[DFT-r2SCAN] NaCa₃GdPd₁₁O₁₆ (Cm): E_f = -1.45 eV per atom
[r²SCAN+rVV10] CaLa₂Te₄ (R3̄m): E_f = -1.78 eV per atom
[DFT-PBEsol] LaScGe₃ (P6₃/mmc): E_f = -0.77 eV per atom
[r²SCAN+rVV10] Li2CdSnS4 (P21): E_f = -0.97 eV per atom
[DFT-r2SCAN] LaUO₄ (I4₁/amd): E_f = -3.68 eV per atom
[r²SCAN+rVV10] Ra₂Pt (R3m): E_f = -0.44 eV per atom
[DFT-r2SCAN] Na₄LiInO₄ (Pmmn): E_f = -1.60 eV per atom
[DFT-r2SCAN] SrAl₄O₇ (C2/c): E_f = -3.32 eV per atom
[r²SCAN+U] Mg₃NiO₄ (Cm): E_f = -2.39 eV per atom
[DFT-r2SCAN] Ag₇(SeO₄)₄ (Pm): E_f = -0.51 eV per atom
[r²SCAN+rVV10] Ba4Bi5As2 (P2/m): E_f = -0.90 eV per atom
[DFT-HSE06] Cs₄GeO₄ (C2/c): E_f = -1.58 eV per atom
[r²SCAN+rVV10] CuAlF₆ (C2/m): E_f = -2.66 eV per atom
[DFT-r2SCAN] Ni₉Pt (P4/mmm): E_f = 0.01 eV per atom; vs measured: Pt0.1Ni0.9 (alloy, Fm-3m): formation enthalpy = -2.72 kJ/mol (298 K, solid solution, from solid Pt and Ni)
[DFT-r2SCAN] SrPt (Fm-3m): E_f = -0.69 eV per atom
[r²SCAN+rVV10] GaSb2 (R3m): E_f = -0.06 eV per atom
[DFT-r2SCAN] Ti₃Pd₅In (P4/mmm): E_f = -0.60 eV per atom
[DFT-r2SCAN] ordered Ba₀.₅Sr₀.₅ThSc₂PtGeN (P4/nmm): E_f = -1.29 eV per atom
[DFT-r2SCAN] Sr₂Ca₄PbSiO₂ (I4/mmm): E_f = -1.63 eV per atom
[r²SCAN+rVV10] Sc₂InTe₄ (Cmcm): E_f = -1.07 eV per atom
[r²SCAN+rVV10] NbMoS (P4/nmm): E_f = -0.65 eV per atom
[DFT-r2SCAN] ScAlGeO₅ (Pbam): E_f = -2.91 eV per atom
[DFT-r2SCAN] Pd₂Pt₂Cu (P3̄m1): E_f = -0.03 eV per atom
[DFT-r2SCAN] BeGe₂₀Si₁₀N₄₀ (Pm): E_f = -0.52 eV per atom